Calculated properties

Pb7S5Se2 (I4/mmm), neutral S-on-Se antisite, 28-atom cell, from the pure elements by r²SCAN+rVV10 => formation energy -0.13 eV
V3Cr5 (Cmmm), Nb substituting for V (site 1 of 2), 1 in 12 by PET-OMat-S (machine-learned potential) => substitution energy 0.69 eV
tetragonal MgRu₂Sn₂ (P4/mbm, no. 127), (100) facet, film thickness 3.7 Å by r²SCAN+SOC => work function 4.44 eV
tetragonal GeNi₈ (I4/mmm, no. 139), Fe substituting for Ni (next to 1 Ge and 11 Ni), 1 out of 24 by PET-OMat-S (machine-learned potential) => substitution energy -0.23 eV